DFT results

Within r2SCAN, neutral interstitial cadmium (Cdᵢ) in CdPd₅As (No. 123) (28 atoms per supercell) is found to have a max. displacement of host atoms of 0.139 Å.
Within PBE, a neutral Cu interstitial in Ba2SbVO6 (P4/mmm) (30-atom cell) is found to have a max. displacement of host atoms of 0.485 Å.
Within PBEsol, neutral interstitial lithium (Liᵢ) in Li₇SbO₆ (No. 146) (28 atoms per supercell) is found to have a max. displacement of host atoms of 1.984 Å.
Neutral interstitial hydrogen (Hᵢ) in GaIn₆Sb (No. 187) (24 atoms per supercell) was studied in PBE, where its max. displacement of host atoms equals 0.733 Å.
Neutral interstitial lithium (Liᵢ) in BaO₂ (No. 71) (biaxially strained by -1.6% in the (100) plane, cell of 24 atoms) was studied in PBEsol, where its max. displacement of host atoms equals 0.217 Å.
Neutral interstitial boron (Bᵢ) in rhombohedral Sb (No. 166) (32 atoms per supercell) was studied in PBE, where its max. displacement of host atoms equals 0.711 Å.
Within PBEsol, neutral interstitial germanium (Geᵢ) in cubic Mg₂Ge (24 atoms per supercell) is found to have a max. displacement of host atoms of 0.066 Å.
Neutral interstitial tantalum (Taᵢ) in Ta₂Se₅ (No. 55) (28 atoms per supercell) was studied in PBEsol, where its max. displacement of host atoms equals 0.495 Å.
Within PBE, a neutral oxygen vacancy (Vac_O) (site 3 of 3) in β-VLi₃O₄ (32 atoms per supercell) is found to have a max. displacement of host atoms of 0.210 Å.
Neutral interstitial selenium (Seᵢ) in 2H-InSe (No. 194) (biaxially strained by -4.5% in the (0001) plane, cell of 32 atoms) was studied in PBE+D3(BJ), where its max. displacement of host atoms equals 1.025 Å.
A neutral Zr interstitial in ZrO2 (P42/nmc) (24-atom cell) was studied in PBE, where its max. displacement of host atoms equals 0.202 Å.
A neutral Nb interstitial in Ba3Sr2Ta2Nb2O15 (P3m1) (24-atom cell) was studied in PBEsol, where its max. displacement of host atoms equals 0.413 Å.
Neutral interstitial oxygen (Oᵢ) in α-Cs₃Sb₂Cl₉ (No. 150) (28 atoms per supercell) was studied in PBE, where its max. displacement of host atoms equals 0.783 Å.
Neutral interstitial aluminum (Alᵢ) in ordered Sc₀.₅Al₀.₅N (No. 156) (36 atoms per supercell) was studied in PBEsol, where its max. displacement of host atoms equals 0.463 Å.
Within PBEsol, neutral interstitial lithium (Liᵢ) in Ge₂SiN₄ (No. 9) (28 atoms per supercell) is found to have a max. displacement of host atoms of 0.235 Å.
Within r2SCAN, neutral interstitial lithium (Liᵢ) in Ge₂Si₅C (No. 82) (32 atoms per supercell) is found to have a max. displacement of host atoms of 0.133 Å.
Within r2SCAN, neutral interstitial magnesium (Mgᵢ) in D019 SnMg₃ (24 atoms per supercell) is found to have a max. displacement of host atoms of 0.789 Å.
A neutral In interstitial in ScIn2AlO6 (Cm) (30-atom cell) was studied in PBE, where its max. displacement of host atoms equals 0.920 Å.
Within LDA, neutral interstitial nitrogen (Nᵢ) in CuGeAs (No. 216) (24 atoms per supercell) is found to have a max. displacement of host atoms of 0.483 Å.
A neutral sulfur vacancy (V_S) (site 2 of 4) in InKP₂S₇ (No. 5) (33 atoms per supercell) was studied in PBE, where its max. displacement of host atoms equals 0.907 Å.
Neutral interstitial lithium (Liᵢ) in ordered Sc₀.₇₅In₀.₂₅N (No. 47) (32 atoms per supercell) was studied in r2SCAN, where its max. displacement of host atoms equals 0.242 Å.
Neutral interstitial germanium (Geᵢ) in ordered Sn₀.₈Ge₀.₂Se₀.₂Te₀.₈ (No. 8) (30 atoms per supercell) was studied in PBEsol, where its max. displacement of host atoms equals 0.757 Å.
Neutral interstitial nitrogen (Nᵢ) in ordered Ta₀.₅Nb₀.₅C (No. 123) (32 atoms per supercell) was studied in LDA, where its max. displacement of host atoms equals 0.217 Å.
Neutral interstitial indium (Inᵢ) in ordered InP₀.₈As₀.₂ (No. 8) (30 atoms per supercell) was studied in PBE, where its max. displacement of host atoms equals 0.338 Å.